1. Ga2Al4AsSb5 (P3m1): DFT-PBEsol calculated smallest direct gap 0.230 eV
2. SrPdMnSi2 (F222): DFT-r2SCAN (remark: doubtful) highest zone-centre vibration of the computed cell 310.4 cm⁻¹
3. MgZn2O3 (P63mc): PET-MAD-S 1.6 (machine-learned potential) volume 11.8 Å³ per atom
4. KNa2TlCl4 (P2/m): DFT-HSE06 lattice constant a 7.342 Å, lattice constant b 4.234 Å, lattice constant c 7.521 Å, density 3.238 g/cm³, mean distance to the nearest neighbour 2.952 Å, β of the conventional cell 108.9 °
5. In3Ga2P3As2 (Imm2): MACE-MPA-0+D3(BJ) (machine-learned potential) lowest optical phonon at the zone centre (negative if imaginary) 52.03 cm⁻¹
6. Ca4PCl5 (C2/m): DFT (LDA) (remark: doubtful) hole mass (harmonic mean over directions) 0.698 m_e
7. wurtzite-derived Zn2PN3: r2SCAN+D3(BJ) mean electronic relative permittivity 5.020, long-wavelength refractive index (mean over directions) 2.240
8. LuTi2Mn3 (P4/mmm): DFT-r2SCAN (remark: doubtful; without LO-TO splitting) top optical phonon 224 cm⁻¹